Task: estimate the r2SCAN+rVV10 result for rhombohedral Li2HfTeO6 (R3).
Answer: shear modulus 104 GPa and Young's modulus 251 GPa

Task: estimate the r2SCAN+U result for monoclinic Zn7Fe22O40 (Cm).
Answer: mean atomic volume 10.9 Å³/atom

Task: estimate the diffusion Monte Carlo on cohesion (with LDA's fixed nodes, against r2SCAN+rVV10) result for tellurite (TeO2).
Answer: diffusion Monte Carlo correction to the cohesive energy -0.37 eV/atom

Q: What does r2SCAN+rVV10 give for the tetragonal Mo2MnB2(201) surface (P4/mbm)?
A: The work function is 4.71 eV.

Task: estimate the r2SCAN result for CuHf2O5 (P1).
Answer: net magnetization 0.00 μB/atom

Q: What does r2SCAN give for orthorhombic Co4RhPt3 (Pmm2)?
A: The net magnetization is 1.33 μB/atom.

Task: estimate the r2SCAN+rVV10 result for tetragonal KGa2SbSe2 (P-4m2).
Answer: bulk modulus 39 GPa

Task: estimate the r2SCAN+rVV10 result for trigonal Si2As2O7 (P-3).
Answer: heat of formation -2.18 eV/atom